DFT results

- InGaZnO$_4$ in a low-density amorphous state at 5.24 g/cm³, O atom (bonded to 2 In and 1 Ga; 2.98 Å from the defect) at interstitial H (charge +1; as a hydroxyl; nearest metals In at 2.6 Å, In at 2.7 Å, Ga at 3.0 Å, Ga at 3.1 Å and Zn at 3.1 Å): LAK on r2SCAN geometries (remark: such values missed their lab check; a learned potential made the glass) nuclear quadrupole coupling constant C_Q of ¹⁷O 4.52 MHz